| crystal | space group | functional | result |
|---|---|---|---|
| triclinic C$_{8}$H$_{8}$BrNO$_{4}$S | P-1, #2 | r²SCAN+rVV10 | mean Bader charge on carbon atoms 0.22 e; mean Bader charge on hydrogen atoms 0.23 e; mean Bader charge on oxygen atoms -1.32 e; mean Bader charge on nitrogen atoms -1.48 e; mean Bader charge on sulfur atoms 3.23 e; mean Bader charge on bromine atoms -0.07 e |
| Sc2Ru5ZnSi2 | P4/mbm | DFT-r2SCAN | mean Bader charge on scandium atoms 1.63 e; mean Bader charge on ruthenium atoms -0.94 e; mean Bader charge on zinc atoms 0.17 e; mean Bader charge on silicon atoms 0.62 e |